Simulation summary

a-Si₃N₄ with 4.3 NH₂/nm² and 4.3 NH/nm², reaction [CH3O3S]* + Hf(NMe2)4 → NMe2* + [CH3O3S]Hf(NMe2)3 (Hf(NMe2)4 = tetrakis(dimethylamido)hafnium) at a full inhibitor layer of methanesulfonic acid (bound by MeSO3H + NH2* → CH3SO3* + NH3; 3.4 per nm²), 1.16 nm² surface unit cell; r2SCAN+rVV10 (remark: not checked against measurements; a higher saddle may lie on the way; an unconfirmed saddle; its edge-sharing tetrahedra may be unusually reactive; one patch of a glass that a learned potential made; the slab has a lower form); transition-state energy referenced to the reactants at infinite separation 2.80 eV; energy barrier with respect to the adsorbed state 3.65 eV
amorphous HfO₂ with 6.7 OH/nm², reaction O-H* + Hf(OtBu)4 → O-Hf(OtBu)3* + tBuOH (Hf(OtBu)4 = tetrakis(tert-butoxo)hafnium) at a full inhibitor layer of butylphosphonic acid (bound by BuPO3H2 + OH* → PC4H10O3* + H2O; 3.3 per nm²), 1.19 nm² surface unit cell; r2SCAN+rVV10 (remark: not checked against measurements; from a constrained structure, not a true saddle; one patch of a glass that a learned potential made; other bonds change too); transition-state energy referenced to the reactants at infinite separation 5.89 eV; E_TS(inhibited) − E_TS(uninhibited), each at its best site 7.97 eV
Ru (0001), bare, reaction Hf(NMe2)4 → Hf(NMe2)3* + NMe2* (Hf(NMe2)4 = tetrakis(dimethylamido)hafnium) at a full inhibitor layer of diethyl sulfide (bound by Et2S → C2H5S* + C2H5*; 2.5 per nm²), less one molecule per cell,, 1.57 nm² surface unit cell; rev-vdW-DF2//r2SCAN+rVV10 (remark: not checked against measurements; the inhibitors move aside, over an unknown barrier; the top may be a constrained point on the way into the layer); transition-state energy referenced to the reactants at infinite separation -0.34 eV; energy barrier with respect to the adsorbed state 0.68 eV; E_TS(inhibited) − E_TS(uninhibited), each at its best site 2.22 eV
W (110), bare, reaction Mo(NtBu)2(NMe2)2 → Mo(NtBu)2(NMe2)* + NMe2* (Mo(NtBu)2(NMe2)2 = bis(tert-butylimido)bis(dimethylamido)molybdenum) at a full inhibitor layer of (dimethylamino)trimethylsilane (bound by SiMe3(NMe2) → SiC5H14N* + ½ H2; 2.0 per nm²), less one molecule per cell,, 1.48 nm² surface unit cell; optB88-vdW//r2SCAN+rVV10 (remark: not checked against measurements; an unconfirmed saddle; the inhibitors move aside, over an unknown barrier); transition-state energy referenced to the reactants at infinite separation -2.72 eV; energy barrier with respect to the adsorbed state 0.33 eV; E_TS(inhibited) − E_TS(uninhibited), each at its best site 2.07 eV
amorphous TiO₂ with 4.1 OH/nm², reaction O-H* + MoCl5 → O-MoCl4* + HCl at a full inhibitor layer of trimethoxy(propyl)silane (bound by Si(nPr)(OMe)3 + H* → SiC5H13O2* + CH4O; 2.0 per nm²), 1.46 nm² surface unit cell; HSE06-D3(BJ)//r2SCAN+rVV10 (remark: not checked against measurements; from a constrained structure, not a true saddle; one patch of a glass that a learned potential made); transition-state energy referenced to the reactants at infinite separation -0.07 eV; energy barrier with respect to the adsorbed state 0.80 eV; E_TS(inhibited) − E_TS(uninhibited), each at its best site 1.05 eV
SiO₂ glass of ordinary density modelled by the bond-switching method, reaction Si-O + H2O → Si-OH + H-O of one molecule with one Si-O bond, minimum encountered when sampling such bonds; rev-vdW-DF2 on r2SCAN+rVV10 geometries (remark: barely checked against measurements; the glass is a bond-switching model; probably about 0.2 eV too low, to judge by coupled cluster on molecules; the attacked bond doesn't fully break); TS energy (relative to the isolated molecule and bare glass) 0.33 eV
amorphous Al₂O₃ with 7.2 OH/nm², reaction [C4H7O2]* + MoO2Cl2 → Cl* + [C4H7O2]MoO2Cl* at a full inhibitor layer of butanoic acid (bound by nPrCOOH + OH* → C4H7O2* + H2O; 4.5 per nm²), 1.11 nm² surface unit cell; r2SCAN+rVV10 (remark: not checked against measurements; an unconfirmed saddle; one patch of a glass that a learned potential made; the slab has a lower form); transition-state energy referenced to the reactants at infinite separation 0.74 eV; energy barrier with respect to the adsorbed state 1.21 eV
amorphous SiCN:H with a hydrogen content of 39 at.% (simulation cell Si₃₆N₂₂C₂₈H₅₄), reaction Si-H + CH3OH → Si-OCH3 + H2 of one molecule with one Si-H bond, average of 3 typical bonds; r2SCAN on r2SCAN+rVV10 geometries (remark: barely checked against measurements; the glass is a bond-switching model; probably about 0.2 eV too low, to judge by coupled cluster on molecules); TS energy (relative to the isolated molecule and bare glass) 1.73 eV; barrier to reaction from the molecule's energetically most favourable state beside the bond 1.98 eV
Pt (111), bare, reaction Hf(NMe2)4 → Hf(NMe2)3* + NMe2* (Hf(NMe2)4 = tetrakis(dimethylamido)hafnium) at a full inhibitor layer of 3-hexyne (bound by hexyne → C6H9* + ½ H2; 3.0 per nm²), 1.67 nm² surface unit cell; optB88-vdW//r2SCAN+rVV10 (remark: not checked against measurements; from a constrained structure, not a true saddle); transition-state energy referenced to the reactants at infinite separation 3.47 eV; energy barrier with respect to the adsorbed state 4.42 eV; E_TS(inhibited) − E_TS(uninhibited), each at its best site 6.13 eV
porous organosilicate glass (SiCOH) with two methyl groups to three Si (modelled as Si27C18O45H54), reaction Si-CH3 + HF → Si-F + CH4 of one molecule with one Si-CH3 bond, mean over 3 typical bonds; r2SCAN+rVV10 (remark: barely checked against measurements; the glass is a bond-switching model; probably about 0.2 eV too low, to judge by coupled cluster on molecules); TS energy (relative to the isolated molecule and bare glass) 1.41 eV; barrier to reaction from the molecule's energetically most favourable state beside the bond 1.83 eV
amorphous Ta₂O₅ with 4.7 OH/nm², reaction Ru(tmm)(CO)3 → Ru(tmm)(CO)2* + CO (Ru(tmm)(CO)3 = tricarbonyl(trimethylenemethane)ruthenium) at a full inhibitor layer of ethanol (bound by EtOH + OH* → C2H5O* + H2O; 4.7 per nm²), less one molecule per cell,, 1.27 nm² surface unit cell; r2SCAN+rVV10 (remark: not checked against measurements; a higher saddle may lie on the way; from a constrained structure, not a true saddle; one patch of a glass that a learned potential made; the constraint may raise the top; the slab has a lower form); transition-state energy referenced to the reactants at infinite separation 2.78 eV; energy barrier with respect to the adsorbed state 3.44 eV; E_TS(inhibited) − E_TS(uninhibited), each at its best site 2.10 eV
bare Cu(110), reaction [C4H9S]* + Hf(NMe2)4 → NMe2* + [C4H9S]Hf(NMe2)3 (Hf(NMe2)4 = tetrakis(dimethylamido)hafnium) at a full inhibitor layer of butanethiol (bound by BuSH → C4H9S* + ½ H2; 5.6 per nm²), less one molecule per cell,, 1.08 nm² cell; optB88-vdW//r2SCAN+rVV10 (remark: not checked against measurements; a higher saddle may lie on the way; a surface atom is drawn up, over an unknown barrier; an inhibitor lifts off the surface, over an unknown barrier; from a constrained structure, not a true saddle; the true top may be higher); transition-state energy referenced to the reactants at infinite separation 1.13 eV; energy barrier with respect to the adsorbed state 2.16 eV
TiN (100), bare, reaction [Cl]* + Ru(EtCp)2 → EtCp* + [Cl]Ru(EtCp) (Ru(EtCp)2 = bis(ethylcyclopentadienyl)ruthenium) at a full inhibitor layer of chlorotrimethylsilane (bound by SiMe3Cl → SiC3H9* + Cl*; 2.2 per nm²), 1.78 nm² surface unit cell; rev-vdW-DF2//r2SCAN+rVV10 (remark: not checked against measurements; from a constrained structure, not a true saddle; the reference layer relaxed to a lower form); transition-state energy referenced to the reactants at infinite separation 2.81 eV; energy barrier with respect to the adsorbed state 3.51 eV
Mo (110), bare, reaction AlMe3 → C3H8Al* + H* (by C-H scission; AlMe3 = trimethylaluminium), 1.12 nm² surface unit cell; r2SCAN+rVV10 (remark: this method missed its lab check on barriers; a lower path may exist); transition-state energy referenced to the reactants at infinite separation -1.63 eV
hydroxylated ZrO₂(1̄11) in the monoclinic phase, with 4.5 bridging OH/nm², reaction [C4H8O]H* + Ru(EtCp)2 → [C4H8O]Ru(EtCp)* + EtCpH (Ru(EtCp)2 = bis(ethylcyclopentadienyl)ruthenium) at a full inhibitor layer of butanal (bound by butanal + H* → C4H9O*; 3.0 per nm²), less one molecule per cell,, 1.33 nm² surface unit cell; HSE06-D3(BJ)//r2SCAN+rVV10 (remark: not checked against measurements; an unconfirmed saddle); transition-state energy referenced to the reactants at infinite separation 1.87 eV; energy barrier with respect to the adsorbed state 3.18 eV
hydrogenated a-Si containing 10 atomic percent hydrogen (represented by H₁₂Si₁₀₈), reaction Si-H + H2 → Si-H + H2 of one molecule with one Si-H bond, at a 1.5 Å bond chosen as representative, where the Si under attack has one H neighbor at 1.50 Å and three Si at 2.33, 2.35 and 2.48 Å, and the leaving H is bound to 1 Si; PBE0-D3(BJ) on r2SCAN+rVV10 geometries (remark: barely checked against measurements; a learned potential made the glass; other bonds change too; some cells of the glass have a lower form; probably about 0.2 eV too low, to judge by coupled cluster on molecules); TS energy (relative to the isolated molecule and bare glass) 2.35 eV
a-HfSiO₄, reaction Hf-O + H2O → Hf-OH + H-O of one molecule with one Hf-O bond, one typical site: 2.24 Å bond, attacked Hf with 6 O neighbors, leaving O with 1 Si and 2 Hf neighbors, angles to the bond 104° and 127°; r2SCAN+rVV10 (remark: barely checked against measurements; a learned potential made the glass; other bonds change too; probably about 0.2 eV too low, to judge by coupled cluster on molecules; the search is unsure in glasses with a metal; the attacked bond doesn't fully break); TS energy (relative to the isolated molecule and bare glass) 0.25 eV
bare (001) face of TiSi₂ in the C54 structure (Strukturbericht notation), reaction RuO4 → Ru* + O* + O* + O* + O* (in which further bonds part too), 1.57 nm² surface unit cell; r2SCAN+rVV10 (remark: this method missed its lab check on barriers; a higher saddle may lie on the way; a lower path may exist; other bonds change too; the slab has a lower form); transition-state energy referenced to the reactants at infinite separation -11.02 eV; maximum barrier from a local minimum on the reaction path 0.11 eV